## ferroelectric LiNbO3, nitrogen in an interstitial position
DD-RSH-CAM results
remark: a lower state may be missing; this method missed its lab check
transition level above valence band (+2/0): 3.48 eV
transition level below conduction band (+2/0): 2.82 eV
transition level above valence band (0/-1): 4.16 eV
transition level below conduction band (0/-1): 2.13 eV
transition level above valence band (-1/-3): 5.12 eV
transition level below conduction band (-1/-3): 1.17 eV

## zinc-blende ZnSe (F-43m, cubic), lithium in an interstitial position
r2SCAN with HSE06 band edges + a hydrogenic model with r2SCAN's band mass results
remark: a lower state may be missing; the host's gap may be too narrow
transition level above valence band (+1/0): 2.40 eV
transition level below conduction band (+1/0): 0.02 eV
measured: ZnSe (F-43m): defect level below the conduction band 0.026 eV (for Li, donor, interstitial), defect level below the conduction band 26 meV (for Li, donor, interstitial, approximate)

## GaAl7N8 (Cm), Bi on Ga's site, an ordered alloy
r2SCAN with HSE06 band edges results
remark: spin-orbit coupling matters here, and is left out; the host's gap may be too narrow
transition level above valence band (+1/0): 2.65 eV
transition level below conduction band (+1/0): 2.58 eV
transition level above valence band (0/-1): 4.86 eV
transition level below conduction band (0/-1): 0.37 eV

## tetragonal BaTiO3 (P4mm), interstitial C
G0W0@r2SCAN + r2SCAN relaxation energies results
remark: the perfect host is probably unstable at 0 K; a lower state may be missing; the host's gap is unsure; the carriers probably lie mostly on the host's atoms; not converged with the cell's size; not checked against measurements
transition level above valence band (0/-1): 2.96 eV

## O-site N dopant in a-InGaZnO4, at an O site originally bonded to Ga at 1.92 Å, Zn at 2.00 Å, Ga at 2.11 Å, In at 2.25 Å
DFT-r2SCAN results
remark: a learned potential made the glass; not checked against measurements, and a related check on crystals missed; one site in one model
transition level above valence band (+1/-1): 0.48 eV

## monoclinic Ga2O3, nitrogen–carbon defect pair (N_O–C_O), in its lowest form at each charge
DFT-HSE06 results
remark: its two charges lie on unlike sites or axes; not checked against measurements
transition level above valence band (+1/-1): 2.70 eV
pressure coefficient of the transition level's height above the valence band (+1/-1): -1 meV/GPa
pressure coefficient of the transition level's depth below the conduction band (+1/-1): 47 meV/GPa

## C-for-Se substitution in a freestanding 1T-phase HfSe2 monolayer
DFT-HSE06 results
remark: a shallow level, mostly set by the cell's size; depends on the cell's size; one charge is never the lowest in HSE06 (negative U); such values missed their lab check
transition level above valence band (-1/-2): 0.51 eV
transition level below conduction band (-1/-2): 0.85 eV
transition level relative to the vacuum level (-1/-2): -5.62 eV

## alpha-GaN, vacancy–germanium defect pair (Va_Ga–Ge_Ga), in its lowest form at each charge
DFT-HSE06 results
remark: its two charges lie on unlike sites or axes; not checked against measurements
transition level above valence band (0/-1): 1.51 eV
pressure coefficient of the transition level's height above the valence band (0/-1): -1 meV/GPa
pressure coefficient of the transition level's depth below the conduction band (0/-1): 39 meV/GPa

## cubic CaF2, boron replacing calcium
DD-RSH-CAM results
remark: the host's gap may be too wide; this method missed its lab check
transition level above valence band (+1/-1): 10.35 eV
transition level below conduction band (+1/-1): 2.99 eV
transition level above valence band (-1/-2): 11.37 eV
transition level below conduction band (-1/-2): 1.98 eV
transition level above valence band (-2/-3): 12.26 eV
transition level below conduction band (-2/-3): 1.08 eV

## ordered Hf0.5Zr0.5O2 (Pc, monoclinic), platinum replacing hafnium, an ordered alloy, in its lowest form at each charge
DFT-r2SCAN results
remark: not checked against measurements
transition level above valence band (0/-1): 2.15 eV
pressure coefficient of the transition level's height above the valence band (0/-1): -1 meV/GPa
pressure coefficient of the transition level's depth below the conduction band (0/-1): 14 meV/GPa

## β-Si3N4, nitrogen on the silicon site, net spin 0 μB at charge -1 and 1 μB at charge -2
DD-r2SCAN results
transition level above valence band (-1/-2): 3.37 eV
transition level below conduction band (-1/-2): 3.59 eV

## SH on Se's site in free-standing monolayer InSe
rev-vdW-DF2 results
remark: such values missed their lab check
transition level above valence band (+1/-1): 1.27 eV
transition level below conduction band (+1/-1): 0.19 eV
transition level relative to the vacuum level (+1/-1): -4.89 eV

## alpha-GeSe (Pnma, orthorhombic), tantalum replacing germanium
DD-RSH-CAM results
remark: spin-orbit coupling matters here, and is left out; less sure for a partly filled d or f shell; a charge may not be stable
transition level above valence band (-1/-2): 1.29 eV
transition level below conduction band (-1/-2): 0.00 eV

## zinc-blende AlP (F-43m), Sn on P's site
r2SCAN with HSE06 band edges results
remark: this method missed its lab check
transition level above valence band (+1/0): 0.77 eV
transition level below conduction band (+1/0): 1.51 eV
transition level above valence band (0/-1): 1.33 eV
transition level below conduction band (0/-1): 0.95 eV

## monoclinic HfO2, hydrogen–lanthanum defect pair (H_i–La_Hf), net spin 0 μB at charge 0 and 1 μB at charge -1
DFT-HSE06 results
remark: one charge is never the lowest (negative U)
transition level above valence band (0/-1): 5.59 eV
transition level below conduction band (0/-1): 0.13 eV

## B-Nb2O5, molybdenum in an interstitial position
r2SCAN with HSE06 band edges results
remark: a lower state may be missing; the guest may have taken a host atom's site; less sure for a partly filled d or f shell; an unsure finite-size correction; the host's gap is unsure
transition level above valence band (+6/+5): 2.29 eV
transition level below conduction band (+6/+5): 1.77 eV
transition level above valence band (+5/+3): 2.70 eV
transition level below conduction band (+5/+3): 1.36 eV